First-principles data

Task: estimate the DFT-PBEsol result for a neutral potassium vacancy (VK) (site 2 of 2) in CsRbK2Cl4 (cesium rubidium potassium chloride) [P2/m, monoclinic] (32-atom cell, from the pure elements).
Answer: defect formation energy 5.34 eV

Task: estimate the DFT-HSE06 result for a neutral Ga vacancy (5-fold site) in CaIrGa3 [I4mm] (25-atom cell, from the pure elements) (remark: doubtful: it includes the strain energy of another functional's geometry).
Answer: defect formation energy 1.42 eV

Task: estimate the PET-OMat-S (machine-learned potential) result for a neutral W vacancy (site 3 of 3) in TaW7 [P-4m2] (32-atom cell, W-rich).
Answer: defect formation energy 3.53 eV

Task: estimate the rVV10 result for a neutral S vacancy (next to 3 Sb) in CrSb3S8 [R-3m] (24-atom cell, from the pure elements).
Answer: defect formation energy 0.79 eV

Q: What does DFT-PBEsol give for a neutral In-on-Sr antisite (18-fold site) in Sr5InAl8 [R-3m] (28-atom cell, from the pure elements)?
A: The defect formation energy is 1.23 eV.

Q: What does DFT-HSE06 give for a neutral Ag vacancy in AuAg2Sn [P4/mmm] (32-atom cell, from the pure elements) (remark: doubtful: it includes the strain energy of another functional's geometry)?
A: The defect formation energy is 0.40 eV.

Task: estimate the r²SCAN+D3(BJ) result for a neutral tantalum vacancy (Vac_Ta) (site 2 of 2) in Ta4VN5 (tantalum vanadium nitride) [P-6m2, hexagonal] (40-atom cell, from the pure elements).
Answer: defect formation energy 4.05 eV

Task: estimate the DFT (LDA) result for a neutral nitrogen vacancy (VN) (site 6 of 6) in Ga2AlN3 (gallium aluminum nitride) [Pm, monoclinic] (24-atom cell, from the pure elements) (remark: doubtful: it includes the strain energy of another functional's geometry).
Answer: defect formation energy 3.74 eV